First-principles data

| Formula | System | Functional | Mean Ga–O_carboxyl distance [Å] | Mean bond length ⟨Ga–Ow⟩ [Å] | Number of solute–outer water hydrogen bonds with the solute as donor | nHB accepted from outer-shell waters |
|---|---|---|---|---|---|---|
| aqueous [Ga(C2O4)2(H2O)2]⁻ | octahedral, singlet, ligand bound by 4 carboxyl O; ligand, in any protonation state: oxalate | B3LYP-D4/C-PCM with 12 explicit outer waters | 1.991 | 1.994 | 4 | 7 |
| [Ga(C₄H₄O₄)(H₂O)₅]+ (solvent: water) | octahedral, singlet, ligand bound by 1 carboxyl O; ligand, in any protonation state: succinate | B3LYP-D4/C-PCM with 12 explicit outer waters | 1.979 | 2.003 | 7 | 7 |